formula; space group; case; method; remark; result
clean β-Ga2O3(010) surface; -; "Si atom (in H8NSi3; bonded to 3 H and N; Si-N 1.78 Å) of reacted trisilylamine (split into H8NSi3 (on Ga and O) and H (on Ga)), 0.73 nm⁻² coverage"; r2SCAN+rVV10; "the surface is metastable, as it has a lower form; other products may be lower"; "minimum Si–H bond length 1.47 Å; Si-H bond length (max) 1.50 Å; height relative to the topmost heavy atom of the surface before adsorption 2.2 Å"
clean GaAs(001)-β2(2×4); -; reaction Sb(CH3)3(g) → Sb(CH3)2* + CH3* (dissociative adsorption) at the two atoms of one dimer (bare As and bare As), for a top dimer in a 2.55 nm² periodic cell; HSE06-D3(BJ)//r2SCAN+rVV10; "r2SCAN+rVV10 missed its lab check on barriers; a higher saddle may lie on the way; the adsorbed state is at another site"; ΔE‡ (from the adsorbed state) 3.34 eV
the aqueous cleavage of the Si-H bond of Si(SiH3)3-H (a cluster model of silicon) by OH⁻; -; 4 further explicit waters, etchant at 1 mol/L, associative path; ωB97M-V/C-PCM//B3LYP-D4; "this method missed its lab check; the change with temperature is unreliable"; decadic logarithm of the Eyring–Polanyi rate per bond in s⁻¹ at 80 °C with etchant at 1 mol dm⁻³ -0.2
RhSi (rhodium monosilicide); Pnma; Ni diffusion via vacancies, Rh-substitutional, in a pair with V_Rh, axes chosen so that c > a > b; RPBE on r2SCAN geometries; the same calculation in r2SCAN missed its lab check; activation energy of diffusion at a fixed vacancy concentration 2.37 eV
equilibrium [As(C3H2O4)(OH)4]⁻ + C3H4O4 ⇌ [As(C3H3O4)2(OH)4]⁻ in aqueous solution; -; ligand, in any protonation state: malonate; PBE0-D3(BJ)/SMD//B3LYP-D4 with 12 explicit outer waters; not checked against measurements, and ωB97M-V/SMD's mean absolute error on binding constants is 2.5 log units; log K at 25 °C -3.6
reaction CH3OH* → CH3* + OH* on Rh(211) precovered with 1.7 (MeCp) per nm²; -; 1.78 nm² of surface per periodic cell; r2SCAN+rVV10//rev-vdW-DF2; "the same calculation in rev-vdW-DF2 missed its lab check on clean surfaces' barriers; the layer has a lower arrangement that the search missed; a lower path, on which other bonds change too, may exist; the slab's lower magnetic state isn't used"; "energy barrier for the surface reaction from the adsorbed initial state 1.64 eV; reverse barrier referenced to the products adsorbed separately 2.78 eV; E_TS relative to the gas-phase reactant 0.69 eV"
gaseous RuF3Cl; -; name: chlorotrifluororuthenium; G0W0@ωB97X-D3(BJ)//ωB97X-D3(BJ); "not checked against measurements; a ground state's spin is unsure"; negative of the energy of occupied level 25 relative to vacuum, counted from the highest, degenerate levels grouped 36.6 eV
zinc-blende SiGe; F-43m; Sb on Si's site next to interstitial F, an ordered alloy, charge 0, Cs symmetry, local vibrational mode: the 4th highest of 5 found about its light atoms, in a phonon gap; r²SCAN; "its lab check passed, but had no case like this; the defect has a further local mode, which wasn't calculated"; harm. freq. 263 1/cm
Ga dangling bond with three N back-bonds where Ge replaces the Ga, near the Si3N4/GaN interface on the polar faces; -; at a depth of 0.6 Å in GaN, measured from interface 1 between its Ga face (0001) and Si3N4; HSE06; one site in one model; "net magnetic moment (spin only) in charge state +1 1 μB; distance from the Ge atom to its nearest bonded neighbor, N, in the +1 charge state 1.899 Å; q_IAO(Ge), charge state +1 0.93 e; Hirshfeld spin moment of the Ge atom carrying the most spin, charge state +1 0.48 μB"
Ta(CH3O)5(ads) on nitrogen-terminated ε-TaN(10-11); -; -; rev-vdW-DF2; some starts fell apart, so it may be short-lived; "ΔE_ZPE,ads 0.06 eV; net Bader charge of the adsorbate -0.69 e; work function shift on adsorption at 1 adsorbate per 1.96 nm² -0.48 eV; highest harmonic vibrational frequency of the adsorbate 3053 1/cm"
the reaction cyclo[C(CH3)CH2CH2CHCH]* → MeCpH* + H* on Ir(100); -; MeCpH: 1-methylcyclopentadiene; r2SCAN+rVV10//rev-vdW-DF2; the same calculation in rev-vdW-DF2 missed its lab check; energy barrier for the surface reaction from the adsorbed initial state 0.06 eV
zircon (ZrSiO4); -; La–H defect pair (La_Zr–H_i), charge -1, spin 1/2, about C1 symmetry, nucleus: Zr with 8 O at 2.15 to 2.36 Å, with the most spin; DD-PBE0 on HSE06 geometries; this charge is never the stable one; spin-up minus spin-down electron count in the atom's Voronoi cell 0.722 electrons
α-aluminum(III) oxide; -; Zn–H defect pair (Zn_Al–H_i), charge +1, spin 1/2, about C1 symmetry, nucleus: Zn with 4 O at 1.83 to 2.23 Å and 1 H at 2.03 Å, part of the defect, 2.59 Å from the atom with the most spin; r2SCAN on HSE06 geometries; -; "C_Q(⁶⁷Zn) 45.6 MHz; spin-up minus spin-down electron count in the atom's Voronoi cell 0.018 electrons"
zircon-type hafnium(IV) silicate; -; Gd incorporated on the Si sublattice (Gd_Si); DD-RSH-CAM; -; "nearest-neighbour Gd–O distance, charge state +3 2.00 Å; displacement of Gd from the lattice site in charge state +3 1.52 Å; nearest-neighbour Gd–O distance, charge state +2 2.05 Å; displacement of Gd from the lattice site in charge state +2 1.37 Å; nearest-neighbour Gd–O distance, charge state +1 2.04 Å; displacement of Gd from the lattice site in charge state +1 0.66 Å"
clean AlAs (110); -; reaction Mg (adatom) + Al (top layer) → Mg (top layer) + Al (adatom) (incorporation of an adatom), cell cross-section 1.36 nm² parallel to the surface; HSE06-D3(BJ)//r2SCAN+rVV10; not checked against measurements; energy of incorporation, negative when favorable -0.29 eV
Be atom occupying an Ta site in amorphous TaB2; -; averaged over sites; r²SCAN; "not checked against measurements; a learned potential made the glass; some hops differ from the host atom's; only 2 sites gave a value; sites were chosen for an easy hop of the host's atom"; defect-pair binding energy with a neighbouring V_Ta (positive: attractive, negative: repulsive) -0.23 eV
AlSb; F-43m; Bi on Al's site; HSE06; unreliable, as a larger cell changes the relaxation energy greatly; "Franck–Condon shift for electron capture at charge +1 0.13 eV; average phonon energy ⟨ħω⟩ for electron trapping at a defect of charge +1 28 meV"
α-cristobalite SiO2(101) with 4.9 single silanols per nm²; -; band of the antisymmetric N-C stretch of CH3 bonded to N (2 modes per cell) at the reacting site after the step Al-O-H* + Hf(NMe2)4 → Al-O-Hf(NMe2)3* + HNMe2 (earlier: AlMe3 monomer binds at O-H and loses Me as CH4, then H2O replaces the grafted group's Me with OH, releasing CH4 (twice)), 1.6 nm² cell; r2SCAN+rVV10; "not checked against measurements; the product may have lower forms"; infrared intensity I_⊥ (per cell, field perpendicular to the surface plane) 13 km/mol
Ge (germanium); -; vacancy–O defect pair (V_Ge–O_i), M_tot = 0 μ_B at q = 0, M_tot = 1 μ_B at q = -1; HISS; this method missed its lab check; "(0/-) thermodynamic transition level above the valence band edge 0.44 eV; (0/-) thermodynamic transition level below the conduction band edge 0.63 eV"
B at a subsurface interstitial site of the Al/Ru-terminated RuAl(110) surface; -; 1.3 B/nm², most stable site at depth ≤ 2.15 Å; r2SCAN+rVV10 on rescaled rev-vdW-DF2 geometries; "the same calculation in rev-vdW-DF2 missed its lab check on pure metals; the slab may have a lower magnetic state"; "reaction energy ΔE for BH3(g) → absorbed B + 3/2 H2(g) (ΔE < 0 exothermic) -0.69 eV; relative energy vs. surface B 0.66 eV"
amorphous multicomponent oxide with In, Ga and Zn cations in a mole ratio of 2:3:1; -; "Ga atom (bonded to 5 O; 3.58 Å from the defect) at interstitial H (charge -1; as H on metal; nearest metals Zn at 1.6 Å, Zn at 1.8 Å, In at 2.6 Å, Ga at 3.1 Å and Ga at 3.4 Å)"; r²SCAN; "not checked against measurements; a learned potential made the glass; usually not the lowest form at this charge; includes a lasting rearrangement of the glass; without the cell's charged background, about 0.2 eV higher per unit of positive charge; with the core hole its sign may differ"; "Ga 1s binding energy shift in the initial-state approximation, relative to the Ga mean in the pristine film -0.05 eV; defect-induced initial-state shift in the Ga 1s binding energy of the same atom 0.10 eV"
antiparallel bilayer of GaSe-type AlS on GaS midway between AbbA BaaB and AbbA CbbC stacking; -; registry given bottom first, anions in caps, strained to a shared lattice constant a; HSE06-D3(BJ) on r2SCAN+rVV10 geometries; not checked against measurements; electrostatic potential difference (vacuum above minus vacuum below) 16.4 mV
GaN(0001) with an Cl to top-Ga ratio of 3:4; -; one impact of a neutral 15 eV Ar atom, along the normal, aimed 0.1 Å from the highest Ga atom, closest distance of the line 1.78 Å to Cl 1.8 Å above the top and 1.85 Å to Cl 1.8 Å above the top, with the slab at 0 K, depths taken from the host's highest atom, positive beneath, negative above; r2SCAN molecular dynamics; one trajectory, not a mean; "projectile kinetic energy at 1.3 fs 15.03 eV; projectile kinetic energy at 8.9 fs 14.93 eV; projectile kinetic energy at 16.6 fs 14.14 eV; projectile kinetic energy at 24.8 fs 11.14 eV; projectile kinetic energy at 30.4 fs 8.18 eV; projectile kinetic energy at 34.6 fs 6.57 eV"
one adsorbed Ta atom on a (0001)-oriented Ti substrate compressed by 1.5% along both in-plane directions; -; -; RPBE; "the same calculation in r2SCAN+rVV10 missed its lab check on metal adatoms; functionals disagree on its spin"; adatom adsorption energy, E_ads = E(slab+atom) − E(slab) − E(atom) -5.606 eV
interstitial hydrogen close to the interface between SiO2 and GaN(1-100); -; 5.3 Å into GaN from interface 1, charge +1 configuration bonded to 1 N, charge -1 configuration bonded to 3 Ga; HISS; "one site in one model; a metastable level in HSE06; the same calculation in HSE06 missed its lab check"; 0/-1 CTL relative to the GaN VBM 2.33 eV
amorphous InGaZnO4 quenched at 270 K/ps; -; "Ga atom (bonded to 4 O; 3.79 Å from the defect) at an O vacancy (charge +2; the missing O was bonded to 1 In, 1 Ga and 1 Zn; nearest metals Zn at 1.9 Å, In at 2.2 Å, Zn at 2.5 Å, Ga at 3.1 Å and Zn at 3.4 Å)"; r²SCAN; "such values missed their lab check; a learned potential made the glass; includes a lasting rearrangement of the glass"; "⁷¹Ga NMR quadrupolar coupling parameter C_Q 14.0 MHz; EFG tensor asymmetry 0.83"
reaction Zr(N(CH3)2)4(g) + 2 SiH4(g) → ZrSi2(s) + 4 CH3NCH2(g) + 6 H2(g); -; -; optB88-vdW//rev-vdW-DF2; this method missed its lab check, putting depositions too far uphill; "ΔE_el for the reaction 4.55 eV; Gibbs free energy change at 200 °C for gaseous reactants and products each at 1 bar -0.45 eV; Gibbs free energy change at 300 °C for gaseous reactants and products each at 1 bar -1.32 eV; Gibbs free energy change at 400 °C for gaseous reactants and products each at 1 bar -2.22 eV"
hydrogen-terminated silicon (110) with one Si-H bond per top-layer atom; -; etch step Cl2(g) → Cl (on a further Si) + Cl (on the site's own Si and its neighbour Si), with the surface's Si-Si and Si-Si parted (the first reaction of Cl2 near the Si-Si back bond of (*Si)(*SiH)2SiCl), computational cell spanning 1.25 nm² in the surface plane; r2SCAN+rVV10; -; "Δμ_⊥ per cell (initial surface → TS, outward positive) -0.58 e Å; Hirshfeld charge on the reacting Si atom at the transition state 0.13 e; μ_⊥(products adsorbed) − μ_⊥(initial surface) per cell, positive toward the vacuum -0.16 e Å"
Ru(10-10) + 6.5 Cl/nm² (adsorbed on the bare surface); -; reaction HCl(g) → Cl(surface) + 1/2 H2(g), simulation cell with a 0.92 nm² cross-section parallel to the surface; rev-vdW-DF2//r2SCAN+rVV10; "r2SCAN+rVV10 missed its lab check; r2SCAN+rVV10's magnetism here may be an artefact"; integral reaction energy at this coverage, averaged from zero coverage -1.60 eV
a Si dangling bond (backed by two Si and one Ge) near the interface of SiO2 on Si0.5Ge0.5(001) strained to Si; -; 0.8 Å into the Si0.5Ge0.5 from interface 2, total charge 0, reaction: Si• + HCl → Si-Cl + H; RPBE; "one path at one site in one model; the released atom ends up bonded, not free; not checked against measurements"; reaction energy -0.95 eV
monoclinic hafnium(IV) oxide; -; C–La defect pair (C_O–La_Hf), charge -1, on the O site with 4 Hf at 2.14 to 2.25 Å, atom: Hf with 6 O at 2.02 to 2.38 Å and 1 C at 2.09 Å, 2.1 Å from the defect; r2SCAN ΔSCF; "such values missed their lab check, which had only other elements; the frozen core may make Hf's shifts 10 to 20% too large"; "E_B(Hf 4f) − E_B(Hf 4f, perfect crystal) -1.18 eV; initial-state component of the hafnium 4f XPS chemical shift, referenced to the defect-free host -0.94 eV; screening contribution to the Hf 4f binding-energy shift with respect to the pristine crystal -0.24 eV"
hydroxylated anatase TiO2(001) surface (4.7 terminal OH/nm²); -; I atom (bonded to Hf) of intact adsorbed HfI4, 0.78 nm⁻² coverage; HSE06 ΔSCF on r2SCAN+rVV10 geometries; "its lab check passed, but had no case like this; the real surface's full reconstruction is left out"; binding energy E_b of the iodine 3d5/2 level with respect to the vacuum level of the surface without adsorbates (calibrated to one measured line) 624.55 eV